{"compound": "phosphorus oxynitride", "space_group": "No. 46", "method": "DFT (r2SCAN)", "net magnetization [μB per atom]": 0.00}
{"compound": "Pt3Y4", "space_group": "No. 123", "method": "DFT (r2SCAN)", "net magnetization [μB per atom]": 0.00}
{"compound": "Ir7Sc", "space_group": "No. 225", "method": "DFT (r2SCAN)", "volumetric mass density [g/cc]": 19.86, "ΔE vs. competing phases [meV atom⁻¹]": -60, "atomization energy per atom [eV atom⁻¹]": 7.13, "total DOS at the Fermi energy [per eV per atom]": 0.62}
{"compound": "SbSeBr", "space_group": "Pnma", "method": "DFT (r2SCAN)", "m*_DOS,e [m₀]": 1.01, "lightest principal electron mass [m₀]": 0.24, "largest principal value of the conduction-band effective mass tensor [m₀]": 0.60, "CB to CB+1 separation ΔE at the CBM k-point [eV]": 0.43, "DOS effective mass m_d* for holes [m₀]": 1.32, "lowest hole effective mass in any crystal direction [m₀]": 0.62}